Computed values

Compound, Space group, Case, Method, Ionization energy [eV]
orthorhombic NiGeO3 (001) surface, No. 51, "top layer O, then Ge and 2 O, from the bulk band edges", HSE06, 8.33
orthorhombic MgZnSe2 (110) surface, No. 26, "top layer MgZnSe2, then MgZnSe2, from the bulk band edges", HSE06, 6.59
monoclinic SrTi2O5 (100) surface, No. 5, "top layer O, then Sr, from the bulk band edges", HSE06, 7.44
Ca4AsNSe, I4mm, "(110) surface, ending in half a plane of Ca over Ca2AsNSe, from the bulk band edges", r2SCAN, 2.21